[PET-MAD, harmonic, on a structure that the potential relaxed and DFT didn't] lanthanum tin oxide La2SnO4 (C2/c): lowest zone-center optical phonon frequency (MLIP, imaginary shown as negative) = 55 cm⁻¹, ω_max(Γ) (MLIP, no LO-TO splitting) = 592 cm⁻¹, minimum phonon frequency over cell-doubling q-points with a machine-learned interatomic potential (negative values denote imaginary frequencies) = 25 cm⁻¹, MLIP minimum phonon frequency ω_min (negative if imaginary, otherwise 0) = 0 cm⁻¹, phonon ω_max (MLIP) = 599 cm⁻¹, first moment of the normalised phonon DOS from a machine-learned potential = 253 cm⁻¹
[PET-MAD, harmonic, on a structure that the potential relaxed and DFT didn't] LaNbO3 (Pma2): lowest zone-center optical phonon frequency (MLIP, imaginary shown as negative) = 14 cm⁻¹, ω_max(Γ) (MLIP, no LO-TO splitting) = 628 cm⁻¹, minimum phonon frequency over cell-doubling q-points with a machine-learned interatomic potential (negative values denote imaginary frequencies) = 13 cm⁻¹, MLIP minimum phonon frequency ω_min (negative if imaginary, otherwise 0) = 0 cm⁻¹, phonon ω_max (MLIP) = 643 cm⁻¹, first moment of the normalised phonon DOS from a machine-learned potential = 321 cm⁻¹